Calculated properties

At the r²SCAN+rVV10 with HSE06 band edges level, tetragonal SrWO₄ (112) with a rhombohedral Sr₂NI (0001) overlayer shows a valence offset (film less substrate) of 2.21 eV and a conduction offset (film less substrate) of -0.94 eV. At the DFT-r2SCAN level, crystalline Zr₃Sc in contact with amorphous Al₂O₃, interfacial oxygen 4.5 nm⁻² (remark: a learned potential made the glass) shows a work function of the parted electrode of 3.362 eV and a unrelaxed work of separation of 3.097 J/m². According to HSE06+SOC, Al0.0625Ga0.9375As0.125Sb0.875/In0.9375Ga0.0625As on InAs(001) has an electron barrier from the first layer into the second of -0.788 eV, a hole barrier from the first layer into the second of 0.500 eV, a calculated first layer's gap of 0.565 eV and a calculated second layer's gap of 0.277 eV. According to r²SCAN+rVV10 with HSE06 band edges, Ccce AuSn4(010) on P213 FeSi(100) (remark: this method failed a lab check: a barrier's change between two metals on one substrate) has an electron barrier of 0.78 eV and a hole barrier of 0.67 eV. According to DFT-r2SCAN, Si (001) contacted by LaCu₂ has an interface energy of -0.51 J/m². According to r²SCAN+rVV10 with HSE06 band edges, orthorhombic MgGeN₂ (010) with a polar orthorhombic ZrO₂ (210) overlayer has a valence offset (film less substrate) of -1.53 eV and a conduction offset (film less substrate) of -0.20 eV. At the DFT-r2SCAN level, the Si₀.₇₅Ge₀.₂₅/Si(110) heterostructure with an interfacial Ge or Si atom replaced by S (1.19·10¹⁴ at./cm²) (remark: the alloy is an ordered stand-in) shows a segregation energy (from the interior of Si) of -0.09 eV, a segregation energy (from the interior of Si0.75Ge0.25) of 0.03 eV and a partition energy (inside Si0.75Ge0.25 less inside Si) of -0.12 eV. According to r²SCAN+rVV10 with HSE06 band edges, cubic CdSe (110) with a hexagonal BN (0001) overlayer has a valence offset (film less substrate) of -0.51 eV and a conduction offset (film less substrate) of 3.61 eV. At the r²SCAN+rVV10 with HSE06 band edges level, cubic GaN (100) with a sodalite-type Ca₄Al₆O₁₃ (100) overlayer shows a valence offset (film less substrate) of -2.21 eV and a conduction offset (film less substrate) of 0.38 eV. At the DFT-r2SCAN level, Ni in the Ta matrix (T = 700 K) shows a free energy of segregation to grain boundaries of -1.428 eV, a segregation energy at the deepest site of -1.380 eV and a volume added per dissolved atom of -7.490 Å³. At the r²SCAN+rVV10 level, the Tl (0001)/scheelite-structured LiYF₄ (112) interface shows a spacing of 2.63 Å. According to DFT-r2SCAN, diamond (111) contacted by K has an interface energy of 4.00 J/m².